bare rutile GeO2(110), ordered monolayer of the alcohol C12H26O (R-OH → RO* + H*, R = dodecyl, H* on a surface anion), 2.8 molecules per nm², 1 per cell; rev-vdW-DF2 (remark: sensitive to the slab's thickness); gauche defect count of the molecular tails: 0 per cell; avg. no. of bonds to substrate: 1 per molecule; adsorbate–surface O–Ge bond length: 1.86 angstrom
bare Pt(111) surface, ordered monolayer of the sulfonic acid C8H18O3S (R-SO3H → RSO3* + ½ H2, R = octyl), molecules packed at 4.28 per nm², 2 to a cell; rev-vdW-DF2 (remark: includes a rearrangement of the surface); gauche defect count of the molecular tails: 0 per cell; avg. no. of bonds to substrate: 2.5 per molecule; mean O_ads–Pt_surf bond length: 2.23 angstrom
rutile TiO2, clean (110) surface, ordered monolayer of the phosphonic acid C11H25O3P (R-PO(OH)2 → RPO3H* + H*, R = undecyl, H* on a surface anion), molecules packed at 3.49 per nm², 2 to a cell; rev-vdW-DF2 (remark: sensitive to the slab's thickness; protons moved, so the layer isn't quite the equation's product); gauche defect count of the molecular tails: 0 per cell; avg. no. of bonds to substrate: 1.5 per molecule; mean O_ads–Ti_surf bond length: 2.08 angstrom
bare WC(0001), ending in W, ordered monolayer of the carboxylic acid C13H26O2 (R-COOH → RCOO* + ½ H2, R = dodecyl), molecules packed at 4.55 per nm², 1 to a cell; rev-vdW-DF2 (remark: a carboxylate has bent over, and binds through its carbon too); gauche defect count of the molecular tails: 0 per cell; avg. no. of bonds to substrate: 5 per molecule; mean O_ads–W_surf bond length: 2.01 angstrom; mean C_ads–W_surf bond length: 2.49 angstrom
bare wurtzite ZnO(10-10), ordered monolayer of the carboxylic acid C7H5F9O2 (R-COOH → RCOO* + H*, R = 1H,1H,2H,2H-perfluorohexyl, H* on a surface anion), 2.98 molecules per nm², 1 per cell; rev-vdW-DF2; gauche defect count of the molecular tails: 0 per cell; avg. no. of bonds to substrate: 2 per molecule; mean O_ads–Zn_surf bond length: 2.01 angstrom
bare Rh(111) surface, ordered monolayer of the carboxylic acid C12H25NO2 (R-COOH → RCOO* + ½ H2, R = 11-aminoundecyl), molecules packed at 4.02 per nm², 1 to a cell; rev-vdW-DF2; gauche defect count of the molecular tails: 0 per cell; avg. no. of bonds to substrate: 2 per molecule; mean O_ads–Rh_surf bond length: 2.08 angstrom
bare Al(111) surface, ordered monolayer of the phosphonic acid C10H6F17O3P (R-PO(OH)2 → RPO3* + H2, R = 1H,1H,2H,2H-perfluorodecyl), molecules packed at 3.63 per nm², 1 to a cell; rev-vdW-DF2; gauche defect count of the molecular tails: 0 per cell; avg. no. of bonds to substrate: 3 per molecule; mean O_ads–Al_surf bond length: 1.86 angstrom
bare CoSi2(111), ending in a Si-Co-Si trilayer, ordered monolayer of the thiol C10H5F17S (R-SH → RS* + ½ H2, R = 1H,1H,2H,2H-perfluorodecyl), 2.73 molecules per nm², 1 per cell; rev-vdW-DF2; gauche defect count of the molecular tails: 0 per cell; avg. no. of bonds to substrate: 2 per molecule; adsorbate–surface S–Si bond length: 2.21 angstrom; adsorbate–surface S–Co bond length: 2.29 angstrom
unfunctionalized GaN(10-10), ordered monolayer of the carboxylic acid C5H10O2 (R-COOH → RCOO* + H*, R = butyl, H* on a surface anion), molecules packed at 2.43 per nm², 2 to a cell; rev-vdW-DF2; gauche defect count of the molecular tails: 0 per cell; avg. no. of bonds to substrate: 2 per molecule; mean O_ads–Ga_surf bond length: 1.99 angstrom
bare tetragonal SrTiO3(001), TiO2-ended, ordered monolayer of the alcohol C10H5F17O (R-OH → RO* + H*, R = 1H,1H,2H,2H-perfluorodecyl, H* on a surface anion), molecules packed at 3.3 per nm², 1 to a cell; rev-vdW-DF2; gauche defect count of the molecular tails: 0 per cell; avg. no. of bonds to substrate: 1 per molecule; adsorbate–surface O–Ti bond length: 1.83 angstrom